Task: estimate the r2SCAN result for trigonal magnesium germanium nitride (P3m1, no. 156) (-1% uniaxial strain parallel to [0001]).
Answer: energy relative to the unstrained cell 1.102 meV/atom and uniaxial stress, positive in tension -2.731 GPa

Task: estimate the r2SCAN+D3(BJ) result for tetragonal Cs2I4Se (I4/mmm, no. 139) (+1.2% (001) biaxial strain).
Answer: energy relative to the unstrained cell 0.638 meV/atom and mean in-plane stress, positive in tension 0.169 GPa

Q: What does PBEsol give for rhombohedral Cd2Fe3Si (R-3m, no. 166) (+2.4% (0001) biaxial strain, out-of-plane dimension fixed) (remark: doubtful)?
A: The energy relative to the unstrained cell is 15.10 meV/atom.

Q: What does PET-MAD-S 1.6 (machine-learned potential) give for tetragonal CuGaMg4 (I422, no. 97) (+1.5% (100) biaxial strain)?
A: The energy relative to the unstrained cell is 1.850 meV/atom and the mean in-plane stress, positive in tension is 1.010 GPa.

Q: What does BEEF-vdW give for tetragonal Cu5NiPt2 (I4/mmm, no. 139) (+2% (100) biaxial strain, out-of-plane dimension fixed)?
A: The energy relative to the unstrained cell is 10.19 meV/atom and the mean in-plane stress, positive in tension is 6.143 GPa.

Task: estimate the PET-MAD-S 1.6+D3(BJ) (machine-learned potential) result for monoclinic Mg8SSeTe6 (Pm, no. 6) (+2% uniaxial strain parallel to [010]).
Answer: energy relative to the unstrained cell 1.521 meV/atom and uniaxial stress, positive in tension 0.790 GPa

Task: estimate the SCAN+rVV10 result for Cs2TlCl3 (Immm) (-0.75% biaxial strain in the (001) plane).
Answer: energy relative to the unstrained cell 0.501 meV/atom and mean in-plane stress, positive in tension -0.226 GPa

Task: estimate the PBEsol result for tetragonal Be2Hg2S5Zn (I-4m2, no. 119) (-3.6% uniaxial deformation along [110], cell otherwise fixed).
Answer: energy relative to the unstrained cell 8.019 meV/atom and uniaxial stress, positive in tension -3.780 GPa

Q: What does PBEsol give for orthorhombic CSi2Sn (Fmm2, no. 42) (+3.6% (001) biaxial strain, out-of-plane dimension fixed)?
A: The energy relative to the unstrained cell is 32.61 meV/atom and the mean in-plane stress, positive in tension is 7.401 GPa.

Task: estimate the r2SCAN+SOC result for orthorhombic Al2In2NP3 (Pmm2, no. 25) (-1.5% uniaxial strain parallel to [010]).
Answer: energy relative to the unstrained cell 1.994 meV/atom and uniaxial stress, positive in tension -2.153 GPa

Task: estimate the PET-MAD-S 1.6 (machine-learned potential) result for orthorhombic perovskite potassium niobium oxide (applied [001]–[100] shear of +1.12%).
Answer: energy relative to the unstrained cell 0.187 meV/atom and shear stress 0.673 GPa

Q: What does GFN1-xTB (tight binding) give for zincblende gallium(III) nitride (+2% (110) biaxial strain)?
A: The energy relative to the unstrained cell is 6.250 meV/atom and the mean in-plane stress, positive in tension is 3.753 GPa.

Q: What does HISS+SOC give for rhombohedral Pb2SeTe (R-3m, no. 166) (-1.5% (0001) biaxial strain)?
A: The energy relative to the unstrained cell is 2.961 meV/atom and the mean in-plane stress, positive in tension is -0.947 GPa.

Task: estimate the rVV10 result for orthorhombic silicon ditelluride (Ibam, no. 72) (+1.5% (001) biaxial strain).
Answer: energy relative to the unstrained cell 1.322 meV/atom and mean in-plane stress, positive in tension 0.413 GPa

Task: estimate the MACE-MPA-0 (machine-learned potential) result for tetragonal AsLa2O2SbZn2 (P4mm, no. 99) (+2.4% (001) biaxial strain).
Answer: energy relative to the unstrained cell 7.963 meV/atom and mean in-plane stress, positive in tension 2.539 GPa

Task: estimate the Stillinger-Weber (force field) result for rhombohedral cadmium(II) sulfide (R3m, no. 160) (+1.5% (0001) biaxial strain).
Answer: energy relative to the unstrained cell 4.639 meV/atom and mean in-plane stress, positive in tension 1.974 GPa

Task: estimate the r2SCAN result for rhombohedral InN2Sc (R3m, no. 160) (-1.5% (0001) biaxial strain, out-of-plane dimension fixed).
Answer: energy relative to the unstrained cell 8.075 meV/atom and mean in-plane stress, positive in tension -5.553 GPa

Task: estimate the PBEsol+SOC result for trigonal Ce2N2Se (P-3m1, no. 164) (-3% (0001) biaxial strain).
Answer: energy relative to the unstrained cell 26.19 meV/atom and mean in-plane stress, positive in tension -8.182 GPa

Task: estimate the GAM result for tetragonal O4SiSn (I-4, no. 82) (+4.5% (001) biaxial strain).
Answer: energy relative to the unstrained cell 5.783 meV/atom and mean in-plane stress, positive in tension 1.368 GPa

Q: What does PET-MAD-S 1.6 (machine-learned potential) give for CaV2O6 (C2/m) (-1.5% biaxial strain in the (001) plane)?
A: The energy relative to the unstrained cell is 1.883 meV/atom and the mean in-plane stress, positive in tension is -1.311 GPa.

Task: estimate the optB88-vdW result for monoclinic GeSi3 (P2/m, no. 10) (-1.5% (010) biaxial strain, out-of-plane dimension fixed).
Answer: energy relative to the unstrained cell 6.333 meV/atom and mean in-plane stress, positive in tension -3.291 GPa

Q: What does PET-OMat-S (machine-learned potential) give for trigonal lanthanum yttrium oxide (P3m1, no. 156) (-0.75% (0001) biaxial strain)?
A: The energy relative to the unstrained cell is 1.302 meV/atom and the mean in-plane stress, positive in tension is -1.869 GPa.

Q: What does WC give for 2H-silicon (-3% (10-10) biaxial strain)?
A: The energy relative to the unstrained cell is 24.73 meV/atom and the mean in-plane stress, positive in tension is -6.666 GPa.

Task: estimate the PET-MAD-S 1.6+D3(BJ) (machine-learned potential) result for rhombohedral CF2Sc2 (R-3m, no. 166) (+2.25% (0001) biaxial strain).
Answer: energy relative to the unstrained cell 11.26 meV/atom and mean in-plane stress, positive in tension 6.012 GPa